Computed values

| formula | symmetry | case | method | result |
|---|---|---|---|---|
| Ti5NbN6 | P-3m1 | - | HSE | computed energy gap 0.00 eV |
| TiAlTa2C4 | P2/m, no. 10 | - | r²SCAN | average volume per atom 10.5 Å3/atom |
| SnBi4S7 | P-3m1, no. 164 | - | rVV10 | lowest zone-center optical phonon frequency (negative if imaginary) 17.82 1/cm |
| Mg3HgZn2S2Se4 | P1 | - | r²SCAN | mean separation ⟨d⟩ between mercury and its 4 closest neighbors 2.638 Å |
| ScCd2 | P6/mmm | - | BEEF-vdW | formation energy from the elements -0.20 eV/atom |
| Ga2Al4N5P | P3m1, no. 156 | - | PET-OMat-S (machine-learned potential) | average volume per atom 12.3 Å3/atom |
| Al4AsSb3 | P-4m2, no. 115 | - | HSE | computed E_g (direct) 1.564 eV |
| Nb5Pd | Cmmm, no. 65 | (010) biaxial strain, ε_∥ = +2%, ε_⊥ = 0 | PET-OMat-S (machine-learned potential) | strain-induced change in total energy 15.86 meV atom⁻¹; mean in-plane stress (negative in compression) 6.882 GPa |